Calculated properties

We ran GGA-PBEsol on the (010) HfTaCrN3 surface (Imm2) (film 4.4 angstroms in thickness) and found that its surface energy γ is 1.21 J/m².
We ran revPBE on the (100) surface of TaVO5 (Pmn21) (3.8 Å film) (remark: doubtful: it includes the strain energy of another functional's geometry) and found that its surface energy γ is 0.40 J/m².
When the (10-10) ZrNiAl surface (P-62m) (film 17.9 angstroms in thickness) is calculated with GGA-PBE, the surface energy γ is 2.09 J/m².
We ran GGA-PBEsol on the (110) YPtSb surface (F-43m) (film 9.2 angstroms in thickness) and found that its surface energy γ is 1.30 J/m².
When the (11-20) ordered Mg0.5Zn0.5O surface (P-6m2) (film 3.5 angstroms in thickness) is calculated with PET-OMat-S (machine-learned potential), the surface energy γ is 0.99 J/m².
We ran GGA-PBE on the (100) surface of Ni2CuSn (Ama2) (8.5 Å film) and found that its surface energy γ is 1.44 J/m².
When the (11-20) ordered Hf0.5Ti0.5N surface (P-6m2) (film 4.6 angstroms in thickness) is calculated with PET-OMAD-S (machine-learned potential), the surface energy γ is 2.64 J/m².
When the (010) WMo2 surface (C2/m) (film 4.4 angstroms in thickness) is calculated with r²SCAN (remark: doubtful: it includes the strain energy of another functional's geometry), the surface energy γ is 3.09 J/m².
We ran GGA-PBEsol on the (001) Pb2P2S7 surface (C2) (film 14.6 angstroms in thickness) and found that its surface energy γ is 0.14 J/m².
When the (11-20) surface of KScO2 (R-3m) (7.9 Å film) is calculated with GGA-PBEsol (remark: doubtful: it includes the strain energy of another functional's geometry), the surface energy γ is 1.20 J/m².
When the (100) surface of Al5P3As2 (Imm2) (5.9 Å film) is calculated with PET-MAD-S 1.6 (machine-learned potential), the surface energy γ is 0.97 J/m².
We ran WC on the (100) surface of rutile GeO2 (P42/mnm) (8.9 Å film) (remark: doubtful: it includes the strain energy of another functional's geometry) and found that its surface energy γ is 1.01 J/m².
When the (100) PdNiGe2 surface (Pmn2_1) (film 5.3 angstroms in thickness) is calculated with PET-OMat-S (machine-learned potential), the surface energy γ is 1.04 J/m².
We ran GGA-PBEsol on the (0001) SnO2 surface (P3_221) (film 10.4 angstroms in thickness) and found that its surface energy γ is 0.61 J/m².
We ran MACE-MPA-0+D3(BJ) (machine-learned potential) on the (10-10) wurtzite CdO surface (film 15.7 angstroms in thickness) and found that its surface energy γ is 0.92 J/m². In experiments on CdO (Fm-3m), the mean surface energy is 0.5 J/m² (rough surface enthalpy from heat of dissolution of powder, heat of solution calorimetry).
We ran PET-MAD-S 1.6 (machine-learned potential) on the (100) SrZnNF surface (P4/nmm) (film 5.5 angstroms in thickness) and found that its surface energy γ is 0.88 J/m².
We ran PBE+D3 on the (11-20) Al2NP surface (P3m1) (film 7.0 angstroms in thickness) (remark: doubtful: it includes the strain energy of another functional's geometry) and found that its surface energy γ is 0.59 J/m².
When the (100) SrYCoO4 surface (I4mm) (film 9.2 angstroms in thickness) is calculated with MACE-MPA-0 (machine-learned potential), the surface energy γ is 0.87 J/m².
We ran GGA-PBEsol on the (100) surface of MoRuNi (C2/m) (9.3 Å film) and found that its surface energy γ is 2.72 J/m².
We ran PBE+D3(BJ) on the (11-20) surface of Cd2AsBr (P3m1) (8.9 Å film) (remark: doubtful: it includes the strain energy of another functional's geometry) and found that its surface energy γ is 0.29 J/m².
When the (100) BaAg2As2 surface (I4/mmm) (film 4.5 angstroms in thickness) is calculated with PET-MAD-S 1.6 (machine-learned potential), the surface energy γ is 0.76 J/m².
When the (001) surface of InTaS2Se2 (P21/c) (6.3 Å film) is calculated with GGA-PBE (remark: doubtful: it includes the strain energy of another functional's geometry), the surface energy γ is 0.14 J/m².
We ran r²SCAN on the (10-10) surface of ThRh2 (P63/mmc) (8.1 Å film) and found that its surface energy γ is 1.63 J/m².
We ran GGA-PBEsol on the (10-10) Ta2NbC3 surface (P-3m1) (film 8.2 angstroms in thickness) and found that its surface energy γ is 3.66 J/m².
We ran GGA-PBE on the (001) pseudobrookite-type Ti3O5 surface (film 4.9 angstroms in thickness) (remark: doubtful: it includes the strain energy of another functional's geometry) and found that its surface energy γ is 0.85 J/m².
We ran SevenNet-0 (machine-learned potential) on the (110) V2WTi surface (Fm-3m) (film 4.3 angstroms in thickness) and found that its surface energy γ is 2.44 J/m².
We ran SevenNet-0 (machine-learned potential) on the (110) LaNi2SiGe surface (I4mm) (film 8.2 angstroms in thickness) and found that its surface energy γ is 1.02 J/m².
We ran WC on the (11-20) CdCrSe2 surface (R3m) (film 4.2 angstroms in thickness) (remark: doubtful: it includes the strain energy of another functional's geometry) and found that its surface energy γ is 0.36 J/m².
We ran SevenNet-0 (machine-learned potential) on the (010) Na2ZnGeO4 surface (C222_1) (film 7.7 angstroms in thickness) and found that its surface energy γ is 1.04 J/m².
When the (11-20) wurtzite AlP surface (P6_3mc) (film 7.8 angstroms in thickness) is calculated with LDA (remark: doubtful: it includes the strain energy of another functional's geometry), the surface energy γ is 1.03 J/m².
We ran MACE-MPA-0 (machine-learned potential) on the (001) orthorhombic PtGe surface (film 6.0 angstroms in thickness) and found that its surface energy γ is 0.86 J/m².
When the (101) θ-Al2Cu surface (I4/mcm) (film 7.5 angstroms in thickness) is calculated with vdW-DF-cx (remark: doubtful: it includes the strain energy of another functional's geometry), the surface energy γ is 1.53 J/m².